According to r²SCAN+rVV10//rev-vdW-DF2, SiH3 adsorbed on Si-terminated PtSi(011) (axes b < a < c) precovered with 3.8 CH3 per nm² (1.58 nm² cell) (remark: the same calculation in rev-vdW-DF2 missed its lab check on clean surfaces) has a formation energy relative to SiH4(g) and H2(g) of -0.99 eV and a ΔΔE_ads vs. clean surface (positive = weaker binding) of 0.05 eV.